Computed values

* SnGe2 (space group P-3m1): r²SCAN average volume per atom 26.8 Å^3/atom